We ran r²SCAN on IrIn$_{6}$ intermetallic (P4/mmm) and found that its number of electrons in occupied 5d states per Ir atom is 8.2, its iridium 5d band centre (filled states only, Fermi level at zero) is -2.65 eV, its number of electrons in occupied 5s states per In atom is 1.2, its indium 5s band centre (filled states only, Fermi level at zero) is -5.12 eV, its number of electrons in occupied 5p states per In atom is 1.8 and its indium 5p band centre (filled states only, Fermi level at zero) is -3.81 eV.
When copper nickel chromium selenide (CuNiCr$_{4}$Se$_{8}$) (F$\bar{4}$3m) is calculated with r²SCAN, the number of electrons in occupied 3d states per Cu atom is 9.7, the copper 3d band centre (filled states only, Fermi level at zero) is -2.18 eV, the number of electrons in occupied 3d states per Ni atom is 8.6, the nickel 3d band centre (filled states only, Fermi level at zero) is -2.34 eV, the number of electrons in occupied 3d states per Cr atom is 4.8 and the chromium 3d band centre (filled states only, Fermi level at zero) is -2.20 eV.
We ran r²SCAN on IrGeAs (P21/c) and found that its number of electrons in occupied 4s states per As atom is 1.6, its arsenic 4s band centre (filled states only, Fermi level at zero) is -11.37 eV, its number of electrons in occupied 4p states per As atom is 3.4 and its arsenic 4p band centre (filled states only, Fermi level at zero) is -3.94 eV.
When gallium titanium selenide (GaTiSe$_{3}$) (P2$_{1}$/m) is calculated with r²SCAN+rVV10, the number of electrons in occupied 4s states per Ga atom is 1.1, the gallium 4s band centre (filled states only, Fermi level at zero) is -7.99 eV, the number of electrons in occupied 4p states per Ga atom is 1.7, the number of electrons in occupied 3d states per Ti atom is 2.7, the titanium 3d band centre (filled states only, Fermi level at zero) is -2.37 eV and the number of electrons in occupied 4p states per Se atom is 4.5.